DFT results

Calculations on an (010)-oriented 180° domain boundary in polar orthorhombic Hf0.250Zr0.750O2, space group Pca2_1 (with the tetragonal pattern reversed and the polar layers in register, which is locally Pbca, one random arrangement of 168 sites) with LDA on r2SCAN+rVV10 geometries (remark: not checked against measurements) yield an E_DW of -30 mJ/m² and an average one-step migration barrier of a flat domain wall, O confined to its cation tetrahedron of 520 mJ/m². With LDA on r2SCAN+rVV10 geometries, we obtain for the (11-20)-oriented 180° wall in LiTaO3 (R3c) (the Y wall, at +3% biaxial strain across the polar axis) (remark: not checked against measurements) an E_DW of 50.2 mJ/m² and an areal energy barrier for rigid domain-wall motion by one step of 16.4 mJ/m². With r2SCAN on r2SCAN+rVV10 geometries, we obtain for an (010)-oriented 180° domain boundary in polar orthorhombic Hf0.964Si0.036O2, space group Pca2_1 (with the tetragonal pattern reversed and the polar layers in register, which is locally Pbca, one random arrangement of 168 sites) (remark: not checked against measurements) an E_DW of -3 mJ/m² and an average one-step migration barrier of a flat domain wall, O confined to its cation tetrahedron of 491 mJ/m². With HSE06 on r2SCAN+rVV10 geometries, we obtain for the 180° domain wall on (010) in polar orthorhombic (Pca21) Hf0.5Zr0.5O2 (with the tetragonal pattern reversed and the polar layers in register, which is locally Pbca, cations ordered in planes that alternate along a) (remark: not checked against measurements) an E_DW of -12 mJ/m². With LDA on r2SCAN+rVV10 geometries, we obtain for an (010)-oriented 180° domain boundary in polar orthorhombic Hf0.944La0.028Ta0.028O2, space group Pca2_1 (with the tetragonal pattern kept and the polar layers in register, one random arrangement of 216 sites) (remark: not checked against measurements; a layer may have turned towards the monoclinic phase) an E_DW of 469 mJ/m². With LDA on r2SCAN+rVV10 geometries, we obtain for an (010)-oriented 180° domain boundary in polar orthorhombic HfO2, space group Pca2_1 (with the tetragonal pattern reversed and the polar layers in register, which is locally Pbca, strained across the polar axis by +3% along a and 0% along b) (remark: not checked against measurements) an E_DW of -13.7 mJ/m².